First-principles data

| Compound | Space group | System | Theory | Remark | Result |
|---|---|---|---|---|---|
| cleavage of the Si–O bond in the Ti silicate model cluster SiF3-OTi(OH)3 by aqueous HF | - | 3 further explicit waters, etchant at 1 mol/L, associative path | PBE0-D3(BJ)/SMD//B3LYP-D4 | this method missed its lab check; includes the metal's uptake of water; the metal may hold too few waters; forms with a further bridge, which can be much lower, were left out | Gibbs energy ΔG at 25 °C of the third intermediate (an adduct) referenced to infinitely separated reactants 3.9 kJ mol⁻¹; free energy of the adduct INT4 relative to the isolated reactants at 25 °C 17.2 kJ mol⁻¹; Gibbs free energy at 25 °C of the fifth transition structure (breaking Si–O bond) referenced to the infinitely separated reactants 28.7 kJ mol⁻¹; G_rel of the product complex (25 °C, reference: infinitely separated reactants) 4.5 kJ mol⁻¹ |
| low quartz (silica) | - | magnesium incorporated on the silicon sublattice adjacent to magnesium incorporated on the silicon sublattice (Mg_Si–Mg_Si), charge -1, spin 1/2, about C1 symmetry, nucleus: Mg with 4 O at 1.84 to 2.20 Å, part of the defect, 4.64 Å from the atom with the most spin | DFT-HSE06 | the isotropic part lacks core polarization | ²⁵Mg HFC principal component A_ii (smallest in magnitude) 0.04 MHz; ²⁵Mg principal hyperfine coupling constant of intermediate magnitude 0.04 MHz; principal value of A(²⁵Mg) with the greatest magnitude -0.08 MHz |
| gas-phase dissociative electron attachment e⁻ + Cu(nacnac)(NCMe) → Cu(NCMe)⁻ (as loosely held pieces) + nacnac | - | NCMe: acetonitrile, nacnac: N,N'-dimethyl-2,4-pentanediiminato | PBE0-D3(BJ)//ωB97X-D3(BJ) | not checked against measurements | thermochemical reaction threshold ΔE(0 K) 2.83 eV |
| bare GaN (10-10) substrate | - | C atom (in C6H16NSi; bonded to H, 2 C and N; one of 2 alike) of reacted SiH3(NiPr2) (split into C6H16NSi (on Ga and N) and H (on Ga)), coverage 1.01 per nm² | r2SCAN on r2SCAN+rVV10 geometries | other products may be lower | ground-state Bader charge of C 0.33 e; Q_Bader of C (final state, incl. core-hole charge) -0.75 e; increase in the adsorbate's Bader electron population with the core hole (an overestimate of the charge transfer) 0.18; range (max − min) of C 1s shifts over like atoms in the initial-state approximation 0.13 eV |
| palladium silicide (Pd2Si) | P-62m | niobium incorporated on the silicon sublattice (Nb_Si), the lowest of the inequivalent sites, rich limits set by the pure elements or spontaneous vacancies, ignoring other compounds | PBEsol on r2SCAN geometries | not checked against measurements | dissolution energy of Nb from bulk Nb (Pd-rich) -0.01 eV; dissolution energy of Nb from bulk Nb (Si-rich) 2.29 eV |
| reaction Ti(CH3)2Cp2* → Ti(CH3)2(Cp)* + (Cp)* on Si/Ti-terminated C54-TiSi2(131) (axes a < b < c) | - | - | harmonic transition-state theory on optB88-vdW//rev-vdW-DF2 | the same calculation in rev-vdW-DF2 missed its lab check on barriers; only an estimate, as no saddle converged | log10 of the forward rate coefficient in s⁻¹ at 200 °C 3.1; log10 of the forward rate coefficient in s⁻¹ at 300 °C 5.2; log10 of the forward rate coefficient in s⁻¹ at 400 °C 6.8; base-10 logarithm of the per-site reverse rate constant in s⁻¹ at 300 °C and unit coverages -12.7; log10 of the reaction probability per gas-surface collision at 300 °C 0.0 |
| germanium-doped P6₃mc AlN with 1.39% substitution on the aluminum sublattice (6.7×10²⁰ dopant atoms/cm³) | - | periodic array of neutral dopants, at the undoped r2SCAN lattice, no spin-orbit coupling | TASK on r2SCAN geometries | not checked against measurements | dopant-induced VB edge shift (host-core reference) -0.004 eV; band-unfolding weight of the VBM state 98 %; Ge share of the VB edge 0.3 %; exchange splitting of the valence band maximum (minority minus majority spin) 0.022 eV |
| pristine (110) facet of GaP | - | reaction Te(C2H5)2(g) → TeC2H5* + C2H5* (dissociative adsorption; TeC2H5 goes to the Ga atom and C2H5 to the P atom) at two bonded surface atoms (bare Ga and bare P), 1.25 nm² cell | r2SCAN+rVV10 | not checked against measurements | adsorption energy prior to reaction (negative values indicate binding) -1.50 eV; reaction energy relative to the separated reactants -1.93 eV |